Computed values

Formula & Space group & Functional & Result \\
\hline
Ba16FeGe15Si16 & R3 & r2SCAN meta-GGA & bulk modulus 51 GPa \\
Zr2PtSi2 & C2/m & r2SCAN meta-GGA & net magnetic moment 0.00 μB per atom \\